We ran HSE06 (partly with r²SCAN force constants) + T-matrix on a F interstitial defect in cubic diamond (C) (uncharged, spin magnetic moment 1 μ_B) (remark: not checked against measurements; leaves out scattering by the defect's spin or reorientation; from a small supercell, whose images affect the defect strongly; rough, as an atom is too loosely held to be harmonic) and found that its phonon-scattering resonance frequency f_res is 3.1 THz.

When an O atom (bonded to 2 Ga and 2 Zn; to 2 Ga and 1 Zn without the defect; 3.32 Å from the defect) at interstitial H (charge -1; as H on metal; nearest metals Zn at 1.6 Å, Ga at 2.0 Å, Zn at 3.0 Å, Zn at 3.1 Å and In at 3.2 Å) in low-density non-crystalline InGaZnO4 (mass density 5.53 g/cm³) is calculated with r2SCAN (remark: not checked against measurements; a learned potential made the glass; usually not the lowest form at this charge; without the cell's charged background, about 0.2 eV higher per unit of positive charge; with the core hole its sign may differ), the O 1s BE shift (initial state only) vs. mean O BE of the defect-free film is -0.04 eV and the change in the atom's initial-state O 1s binding energy on introducing the defect is 0.17 eV.